DFT results

At the the study of adsorption in HSE06 (starting from r²SCAN's structures) level, tetragonal Sc3MgAg4 (110) (P4/mmm) shows an E_ads(O) from HSE06 of -2.754 eV.